DFT results

At the r2SCANh level, PbZrN2 (I-42d) (on the lattice of BaZrN2) shows a calculated direct band gap of 1.613 eV. At the r²SCAN level, Ni8N (Fm-3m, cubic) (nonmagnetic calculation) (remark: doubtful: it includes the strain energy of another functional's geometry) shows a total energy relative to the FM-initialised calculation of 28.60 meV per Ni atom. At the r²SCAN level, Ir8W (I4/mmm, tetragonal) shows an atomic volume of 14.3 Å^3/atom. At the SevenNet-l3i5 (machine-learned potential) level, PtMn5 (P-62m, hexagonal) (constrained to the Mn5Ni lattice) shows a C44 of 61.58 GPa, a VRH Poisson's ratio of 0.418, a longitudinal sound speed in the polycrystalline material of 6.795 km/s, a polycrystalline shear wave velocity of 2.552 km/s and a Debye temperature from elastic wave velocities of 387.6 K. According to WC, Sn2SrRb2S4 (C2/m, monoclinic) ((001)-plane biaxial strain: +2%) has an electron effective mass m* of 0.43 m₀. At the HSE level, Sr6SSe3Te2 (C2/m, monoclinic) shows an atomic volume of 32.5 Å^3/atom. At the rev-vdW-DF2 level, HSbS2 (C2/m) shows an electron effective mass m* of 0.41 m₀. At the DFT-LDA level, Al2Ga5InAs8 (C2, monoclinic) (under 3 GPa) shows a calculated band gap of 0.67 eV. According to HSE, HfSn3S4Te4 (C2) has a calculated band gap of 0.00 eV. At the AM05 level, Bi2SnZr6 (P-62m, hexagonal) shows a DOS near EF (about ±0.2 eV) of 0.445 states/eV per atom. At the PET-OMat-S (machine-learned potential) level, Al5RhCo (R3m, rhombohedral) shows a C44 of 47.10 GPa, a VRH Poisson's ratio of 0.293, a longitudinal sound speed in the polycrystalline material of 6.171 km/s, a polycrystalline shear wave velocity of 3.336 km/s and a Debye temperature from elastic wave velocities of 452.7 K. According to r²SCAN, Ta11W (Cmmm) (+4.5% biaxial strain in the (001) plane, other dimensions held) has a DOS near EF (about ±0.4 eV) of 1.284 states/eV per atom, an energy relative to the unstrained structure of 93.75 meV atom⁻¹ and an average in-plane stress (tensile positive) of 17.05 GPa. At the MACE-MPA-0 (machine-learned potential) level, Mn2CaP2 (I4/mmm, tetragonal) shows an atomic volume of 14.8 Å^3/atom. At the MACE-MPA-0 (machine-learned potential) level, GaAlIr2Fe2Ti2 (P-4m2, tetragonal) shows a B0 of 200 GPa. At the DFT-LDA level, BaCa3O4 (Cmmm) (at 4.5 GPa) shows an atomic volume of 14.4 Å^3/atom. According to EAM (force field), face-centered cubic Mo (remark: doubtful: the cell is unstable against strain in DFT) has a longitudinal sound speed in the polycrystalline material of 4.746 km/s, a polycrystalline shear wave velocity of 2.420 km/s and a Debye temperature from elastic wave velocities of 311.1 K. Measurements on Mo (Im-3m) find a longitudinal speed of sound of 6.29 km/s (293 K) and a transverse speed of sound of 3.4 km/s (293 K). Measurements on Mo (phase not stated) find a Debye temperature of 450 K (mostly from low-temperature calorimetry). At the r²SCAN level, LuC2 (C2/c, monoclinic) shows a B0 of 110 GPa. According to DFT-LDA, Ni3Ir5 (I-4m2, tetragonal) ((001)-plane biaxial strain: -2.4%) has a DOS near EF (about ±0.2 eV) of 1.479 states/eV per atom. At the PBEsol+DMFT level, NbHfPb2O6 (P4/mmm, tetragonal) (ordered, space group P4/mmm, 33% unlike pairs) shows a calculated band gap of 0.00 eV. At the GGA-PBEsol level, Al4Ru5Nb (P4/mmm, tetragonal) (under 1.5 GPa) shows an atomic volume of 13.6 Å^3/atom. At the GGA-PBEsol level, SnGaZr4C2 (P-6m2, hexagonal) shows a calculated band gap of 0.00 eV. At the SCAN+rVV10 level, NiPt2Ti3Si3 (Cc, monoclinic) (remark: doubtful) shows an electron effective mass m* of 1.46 m₀. At the GGA-PBEsol level, Hf3Ba4O10 (I4/mmm, tetragonal) (-3% [001] uniaxial strain) (remark: doubtful: two programs disagree under PBEsol) shows an energy relative to the unstrained structure of 11.17 meV atom⁻¹. At the HSE level, Y3Sc2InN6 (Pmm2) shows a cell parameter a of 3.330 angstrom, a b-axis lattice constant of 4.749 angstrom, a lattice constant c of 9.972 angstrom, a ρ of 5.850 g/cm3 and a mean nearest-neighbour distance of 2.320 angstrom.